{"compound": "YOsIr", "space_group": "Imma, #74", "method": "r2SCAN", "compression modulus [GPa]": 217}
{"compound": "Pt3AgSn4", "space_group": "P-3m1, #164", "method": "r2SCAN", "compression modulus [GPa]": 113}
{"compound": "Sr3TeS2", "space_group": "C2/m, #12", "system": "(30-1) surface", "method": "r²SCAN+rVV10", "γ_surf [J/m²]": 0.48}
{"compound": "Ge3Si2", "space_group": "P41212, #92", "method": "r²SCAN+rVV10", "compression modulus [GPa]": 82}